DFT results

Calculations on CaO2(001)/PbClF(001) with r2SCAN+rVV10 with HSE06 band edges (remark: this method missed its lab check) yield a CBO (CaO2 relative to PbClF) of 2.38 eV.
With DFT (r2SCAN), we obtain for AgMgAsO4 (space group I-4, tetragonal) a per-axis rms displacement of Ag atoms from equilibrium at 298 K of 0.146 angstrom, a per-axis rms displacement of Mg atoms from equilibrium at 298 K of 0.105 angstrom, a per-axis rms displacement of As atoms from equilibrium at 298 K of 0.098 angstrom and a per-axis rms displacement of O atoms from equilibrium at 298 K of 0.125 angstrom.
With r2SCAN+rVV10, we obtain for ordered Cs0.5Rb1.5AuP (space group Pm, monoclinic) a magnitude of CQ(Au) of 788 MHz and a max. NQR freq. (Au) of 394 MHz.
With r2SCAN with HSE06 band edges, we obtain for the W_{Ta} defect in Mg2TaN3 (space group C2/m, monoclinic) (remark: further charges may be stable) a classical barrier ΔEb for non-radiative hole capture in the 0 charge state of 0.62 eV.
Calculations on Fe5IrSi2 (space group P-4m2, tetragonal) with r2SCAN+SOC yield an orbital moment μL of Ir for spins parallel to the c axis of -0.008 Bohr magnetons.
Calculations on AgRhIO6 (space group P-31c) with DFT (r2SCAN) yield a Curie temperature of 97 K, a Dsw of 164 meV Å² and an exchange stiffness constant of 0.55 pJ/m.
Calculations on (O2)RhF5 (space group C2/m, monoclinic) with r2SCAN+rVV10 yield an avg. Bader charge (Rh) of 2.20 e, an avg. Bader charge (O) of 0.16 e and an avg. Bader charge (F) of -0.50 e.
With r2SCAN with HSE06 band edges, we obtain for Nb on Hf's site in Hf3O3N2 (space group Cm) (site 2a at 0.05 0 0.68) a ZPL energy for hole capture by the 0 charge state of 3.17 eV, a dFC (hole capture, initial charge state 0) of 0.75 eV, a mean energy of the phonons coupled to hole capture by a centre of charge 0 of 78 meV, a lower bound on the Huang–Rhys factor S for hole capture in charge state 0 of 9.6, a classical barrier ΔEb for non-radiative hole capture in the 0 charge state of 1.97 eV and an emission peak energy for radiative hole capture in charge state 0 of 2.43 eV.
With r2SCAN+SOC, we obtain for CaFe6Ge6 (space group P6/mmm, hexagonal) a MAE per unit volume of -0.54 MJ/m³ and an E_MAE of -0.10 meV per magnetic atom.
Calculations on CuBr(100)/GaP(100), fit 2 with r2SCAN+rVV10 (remark: not checked against measurements) yield a CBO (CuBr relative to GaP) of 0.13 eV.
With hybrid DFT (HSE06), we obtain for ZnMn3O10 (space group P1, triclinic) a max. abs. magnetic moment per Mn atom (within atomic spheres) of 2.66 Bohr magnetons and a max. abs. magnetic moment per O atom (within atomic spheres) of 0.62 Bohr magnetons.
Calculations on VPd3 (space group Pmmn, orthorhombic) with r2SCAN+SOC yield a vanadium orbital moment m_orb for the [1 0 −0.20] spin direction of 0.020 Bohr magnetons and a vanadium orbital moment m_orb for the [0.23 0 1] spin direction of 0.017 Bohr magnetons.
With DFT (r2SCAN), we obtain for the 197Au Mössbauer parameters of AuInS2 (space group R-3m, rhombohedral) a quadrupole splitting ΔEQ of Au of -5.29 mm/s, a Vzz at the Au nucleus of -49.9 ×10²¹ V/m² and an electric field gradient asymmetry η at the gold nucleus of 0.00.
Calculations on KAu(IO3)4 (space group P1) with DFT (r2SCAN) yield a Vzz at the Au nucleus of 13.6 ×10²¹ V/m² and an electric field gradient asymmetry η at the gold nucleus of 0.18.
With r2SCAN with HSE06 band edges, we obtain for the Ca_{i} defect in ordered Ba0.5Ca0.5O (space group Pnma, orthorhombic) (in the growth regime where the defect forms most readily) (remark: further charges may be stable) a midgap formation energy of 1.87 eV.
With DFT (r2SCAN), we obtain for BaZrPt (space group P4/nmm) a Vzz at the Pt nucleus of -10.5 ×10²¹ V/m² and an electric field gradient asymmetry η at the platinum nucleus of 0.00.